Computed values

Q: What does r²SCAN give for Ba2RhNbO6 (Cmcm)?
A: The volume is 13.4 Å³/atom.